Computed values

When Ba3Sr3As2PBr3 [Cm] (+2.4% biaxial strain in the (010) plane) is calculated with PBEsol, the calculated band gap is 1.20 eV.

When TiCuAl [P4/nmm] is calculated with HSE06, the calculated band gap is 0.00 eV.

When the Nb-V-W compound NbVW [P-3m1, No. 164] is calculated with HISS (remark: doubtful: it relaxed to a cell whose proportions differ from the given one's by over 8%), the calculated band gap is 0.00 eV.

We ran HSE06 on Rh3Pd3Zn3InGa2 [Cmm2, No. 35] (P = 8 GPa) and found that its calculated band gap is 0.00 eV.

When Hf2N2Te [Immm] is calculated with LDA, the calculated band gap is 0.52 eV.

We ran HSE06 on YCuTe2O8 [P-1] (on the lattice of YCuW2O8) (remark: doubtful) and found that its calculated band gap is 1.17 eV.

We ran TASK on the strontium aluminum gallium telluride SrAlGaTe4 [I222, No. 23] and found that its calculated band gap is 1.83 eV.

We ran vdW-DF3-opt2 on the Ba-Ir-Ga compound BaIrGa2 [R-3m, No. 166] and found that its calculated band gap is 0.00 eV.